Within HSE06 on r2SCAN geometries, an O atom (bonded to 2 In and 2 Zn; 3.42 Å from the defect) at an O vacancy holding two H (charge 0; as two H on metals; the missing O was bonded to 3 In and 1 Ga; nearest metals Ga at 1.9 Å, In at 2.3 Å, In at 2.4 Å, In at 2.8 Å and In at 3.6 Å) in amorphous InGaZnO4 of low density (5.53 g/cm³) (remark: such values missed their lab check; a learned potential made the glass; includes a lasting rearrangement of the glass) is found to have a ¹⁷O C_Q of 2.78 MHz.